{"compound": "ordered Hf0.5Ti0.5Fe", "space_group": "No. 225", "method": "r2SCAN meta-GGA", "Re(ε) at 633 nm": 19, "imaginary part of the dielectric function at 633 nm": 30}
{"compound": "ScMgZrIr", "space_group": "No. 216", "method": "r2SCAN meta-GGA", "Re(ε) at 633 nm": 4.2, "imaginary part of the dielectric function at 633 nm": 14}